Calculated properties

| Formula | System | Theory | Remark | Titanium 2p3/2 core-electron binding energy shift (ΔCEBE) from the same level in the substrate [eV] |
|---|---|---|---|---|
| bare TiN (100) substrate | surface Ti atom (bonded to 5 N, and to Si of the adsorbate; level with the adsorbate-free surface's top heavy atom) beside the adsorbed product of the step SiMe2(NMe2)2 → SiMe2(NMe2)* + NMe2*, coverage 0.86 per nm² | RPBE ΔSCF on r2SCAN+rVV10 geometries | its lab check passed, but had no case like this; the product may have lower forms | -0.02 |